At the hybrid DFT (HSE06) level, monoclinic KAsP2O7 in C2/c, #15 shows a computed band gap of 6.2 eV. At the r2SCANh level, LaAgTi2O6 in P2/c shows a computed band gap of 2.6 eV. According to DFT (r2SCAN), monoclinic Tl2AgAl3Si3O12 in Cc, #9 has a computed band gap of 3.6 eV. At the hybrid DFT (HSE06) level, rhombohedral AgScTe2 in R3m, #160 shows a computed band gap of 1.0 eV. At the DD-RSH-CAM with spin-orbit coupling level, TlGaO2 in C2 shows a computed band gap of 3.4 eV. At the DFT (r2SCAN) level, cubic MgAu3 in Pm-3m, #221 shows a computed band gap of 0.0 eV. At the hybrid DFT (HSE06) level, rhombohedral K2Cu3S2Cl in R-3m, #166 shows a computed band gap of 2.6 eV. At the hybrid DFT (HSE06) level, monoclinic GaSO3Cl2F in Cm, #8 shows a computed band gap of 5.9 eV. According to hybrid DFT (HSE06), triclinic CsIn(TeO3)BrCl in P-1, #2 has a computed band gap of 4.4 eV. At the r2SCAN+rVV10 level, monoclinic CuNOF4 in Cc, #9 shows a computed band gap of 1.4 eV. According to DFT (r2SCAN), tetragonal CaYMg2Sn2Bi2 in P4mm, #99 has a computed band gap of 0.0 eV. According to DFT (r2SCAN), orthorhombic Y2TiO5 has a computed band gap of 3.9 eV.